Simulation summary

Within r²SCAN on r²SCAN+rVV10 geometries, a surface Zn atom (bonded to 3 O, and to O of the adsorbate; 1.2 Å below the adsorbate-free surface's top heavy atom; one of 2 alike) beside intact adsorbed H2O2 on hydroxylated wurtzite ZnO(0001), with 5.6 bridging OH per nm² (coverage 0.92 per nm²) (remark: the slab has an unscreened polarization field; at best metastable, as a reacted form is lower; a bond of the surface opens) is found to have a Bader charge on Zn in the ground state of 1.32 e, a QTAIM charge of Zn in the presence of the core hole, including the hole's charge of 1.90 e and a full span of initial-state Zn 2p3/2 XPS shifts within the set of like atoms (highest − lowest) of 0.08 eV.